Simulation summary

- In$_6$Te$_2$Se$_3$S (space group P3m1), point defect Sn$_{\mathrm{In}}$ (site 6 of 6), 1-in-18 replacement: rev-vdW-DF2 (remark: doubtful) total magnetization of the cell 0.365 Bohr magnetons, largest local spin magnetic moment μ$_{spin}$ 0.051 Bohr magnetons